Simulation summary

compound & space group & case & method & remark & formation energy [eV] \\
\hline
C$_{3}$Ga$_{2}$Hf$_{5}$ & C2/m, #12 & neutral carbon-site vacancy (V$_{\mathrm{C}}$) (site 1 of 2), 30-atom supercell, referenced to the pure elements & MACE-MPA-0 (machine-learned potential) & - & 2.94 \\
Al$_{16}$Ni$_{7}$Ti$_{6}$ & Fm$\bar{3}$m, #225 & neutral titanium-site vacancy (V$_{\mathrm{Ti}}$), 29-atom supercell, referenced to the pure elements & HSE06 & doubtful: it includes the strain energy of another functional's geometry & 2.75 \\
CaCu$_{2}$Ge & P6$_{3}$/mmc, #194 & neutral copper self-interstitial (Cu$_{\mathrm{i}}$), 32-atom supercell, referenced to the pure elements & rev-vdW-DF2 & doubtful: it includes the strain energy of another functional's geometry & 0.21 \\
AuPd & C2/m, #12 & neutral oxygen interstitial (O$_{\mathrm{i}}$), 36-atom cell, Pd-rich growth conditions & HSE06 & doubtful: it includes the strain energy of another functional's geometry & 1.69 \\
AsGa$_{6}$In$_{2}$P$_{7}$ & Cm, #8 & neutral phosphorus-site vacancy (V$_{\mathrm{P}}$) (site 5 of 5), 32-atom supercell, referenced to the pure elements & r2SCAN & - & 3.08 \\
AlAs$_{2}$B$_{2}$P & Imm2, #44 & neutral phosphorus antisite on the arsenic site (P$_{\mathrm{As}}$), 30-atom supercell, referenced to the pure elements & vdW-DF-C09 & doubtful: it includes the strain energy of another functional's geometry & -0.52 \\
AsGa$_{6}$Sb$_{5}$ & R3, #146 & neutral gallium-site vacancy (V$_{\mathrm{Ga}}$) (site 2 of 4), 24-atom supercell, referenced to the pure elements & r2SCAN+SOC & doubtful: it includes the strain energy of another functional's geometry & 2.20 \\
Ga$_{2}$In$_{6}$Se$_{5}$Te$_{3}$ & P3m1, #156 & neutral selenium-site vacancy (V$_{\mathrm{Se}}$) (site 4 of 5), 48-atom supercell, referenced to the pure elements & HSE06+D3(BJ) & doubtful: it includes the strain energy of another functional's geometry & 3.16 \\
S$_{4}$SiSr$_{2}$ & Ama2, #40 & neutral silicon-site vacancy (V$_{\mathrm{Si}}$), 28-atom supercell, referenced to the pure elements & HSE06 & - & 4.92 \\
Ta$_{2}$Zr & Fd$\bar{3}$m, #227 & neutral zirconium antisite on the tantalum site (Zr$_{\mathrm{Ta}}$), 24-atom cell, Zr-rich growth conditions & PBEsol & - & 0.63 \\
Cd$_{2}$Li$_{2}$PSb & R3m, #160 & neutral lithium antisite on the cadmium site (Li$_{\mathrm{Cd}}$) (next to 6 Li, 3 P and 1 Sb), 24-atom supercell, referenced to the pure elements & r2SCAN & - & -0.60 \\
MoSe$_{4}$Sn & Cm, #8 & neutral tin-site vacancy (V$_{\mathrm{Sn}}$), 36-atom supercell, referenced to the pure elements & PET-OMat-S (machine-learned potential) & doubtful: it includes the strain energy of another functional's geometry & 1.06 \\